According to r2SCAN, the N_O defect in a-In-Zn-O (In/Zn = 1/1) (charge 0, with N bonded to Zn at 1.90 Å, Zn at 2.03 Å, Zn at 2.06 Å, In at 2.22 Å) (remark: a learned potential made the glass) has a Bader charge of that N of -1.24 e.
According to r2SCAN, N on O's site in amorphous In-Ga-Zn oxide (In:Ga:Zn = 1:4:1) (charge 0, with N bonded to Ga at 1.88 Å, Zn at 1.93 Å, In at 2.12 Å) (remark: a learned potential made the glass) has a Bader charge of that N of -1.11 e.
At the r2SCAN level, N on O's site in amorphous In-Zn oxide (In:Zn = 1:5) (charge 0, with N bonded to Zn at 1.95 Å, Zn at 1.97 Å, Zn at 2.00 Å, Zn at 2.12 Å) (remark: a learned potential made the glass) shows a Bader charge of that N of -1.23 e.
According to r2SCAN, N_O in a-InGaZnO$_4$ (q = 0, d(N–Zn) = 1.90 Å, d(N–In) = 2.14, 2.15 Å) (remark: a learned potential made the glass) has a Bader charge of that N of -1.17 e.